PdMg11Ca (#2), neutral Mg vacancy (V_Mg) (next to 2 Ca, 9 Mg and 1 Pd), periodic cell with 26 atoms by HSE06 -> mean density of states in a window of roughly ±0.4 eV centred on EF 0.425 states/eV per atom
TaSe2 (P-6m2), Y substituting for Ta (site 3 of 3), 25% Y by optB88-vdW -> mean density of states in a window of roughly ±0.4 eV centred on EF 0.746 states/eV per atom
VPt12Au3 (P4/mmm) by LDA -> mean density of states in a window of roughly ±0.4 eV centred on EF 1.125 states/eV per atom
ZrHf2S4Te2 (#164), neutral Te antisite on the S site (Te_S) (next to 3 Hf), periodic cell with 36 atoms by vdW-DF -> mean density of states in a window of roughly ±0.4 eV centred on EF 0.235 states/eV per atom
Zr5C3N2 (#12), substitutional Ti impurity at the Zr site (Ti_Zr) (site 3 of 3), on 1 of 15 sublattice sites by HSEsol -> mean density of states in a window of roughly ±0.4 eV centred on EF 0.193 states/eV per atom
Al8Cr (#139) by r2SCAN -> mean density of states in a window of roughly ±0.4 eV centred on EF 0.438 states/eV per atom, electron spin polarization in an energy window around EF 7.22 %, max. atomic spin moment ms 3.177 μ_B
Al2Ag3NiTi6 (#107) by HSEsol -> mean density of states in a window of roughly ±0.4 eV centred on EF 0.810 states/eV per atom
KMo6S8 (R-3), neutral O interstitial, 30-atom cell by r2SCAN -> mean density of states in a window of roughly ±0.4 eV centred on EF 0.461 states/eV per atom
PbGa5PdRu5 (#1), distant pair by LDA -> mean density of states in a window of roughly ±0.4 eV centred on EF 0.551 states/eV per atom
GaPd2LaMg (#119), neutral Ga vacancy (V_Ga), periodic cell with 25 atoms by HSE06 -> mean density of states in a window of roughly ±0.4 eV centred on EF 0.451 states/eV per atom
Ag2CuSnS4 (I-4), In substituting for Sn, 1 in 4 by r2SCAN -> mean density of states in a window of roughly ±0.4 eV centred on EF 0.587 states/eV per atom
BiBa2 (#139), substitutional As impurity at the Bi site (As_Bi), on 1 of 10 sublattice sites by rev-vdW-DF2 -> mean density of states in a window of roughly ±0.4 eV centred on EF 0.643 states/eV per atom
Cd3TeSe2 (#5) by PBEsol -> mean density of states in a window of roughly ±0.4 eV centred on EF 0.061 states/eV per atom, formation energy referenced to the P3121 phases of CdTe and CdSe 9.999 meV per atom
Al2Ga4Ag2Mg3 (#164) by LDA -> mean density of states in a window of roughly ±0.4 eV centred on EF 0.283 states/eV per atom
CoRuVSi3 (#160) by rev-vdW-DF2 -> mean density of states in a window of roughly ±0.4 eV centred on EF 0.601 states/eV per atom
ZnAu2MgBa (#5) by PBEsol -> mean density of states in a window of roughly ±0.4 eV centred on EF 0.466 states/eV per atom